Computed values

At the LAK on r²SCAN geometries level, a Ga atom (bonded to 4 O at 1.84 to 1.87 Å) in amorphous In-Ga oxide (In:Ga = 1:5) (defect-free, quenched sample 6) (remark: such values missed their lab check; a learned potential made the glass) shows a ⁷¹Ga quadrupole coupling constant (C_Q) of -17.1 MHz.
At the DFT (r2SCAN) level, a Ga atom (bonded to 5 O; 2.91 Å from the defect) at an O vacancy holding one H (charge -1; as H on metal; the missing O was bonded to 3 Ga; nearest metals Ga at 2.0 Å, Ga at 2.0 Å, Ga at 2.6 Å, Ga at 2.7 Å and Ga at 3.0 Å) in Ga2O3 in the amorphous phase (remark: such values missed their lab check; a learned potential made the glass; metals trap two of the electrons) shows a ⁷¹Ga quadrupole coupling constant (C_Q) of 12.7 MHz and a η (EFG) of 0.80.